{"formula": "tetragonal AlPt₇ (102) surface", "sg": "P4/mbm, #127", "xc": "DFT (r2SCAN)", "surface energy [J/m²]": 1.72}
{"formula": "orthorhombic CoNi₃Te₈ (011) surface", "sg": "Pmma, #51", "case": "treated as non-magnetic", "xc": "DFT (r2SCAN)", "work function [eV]": 4.83}